Calculated properties

PET-OMAD-S (machine-learned potential) predicts that Ag3NbSe2Te2 [Cmm2] has a bulk modulus K of 25 GPa.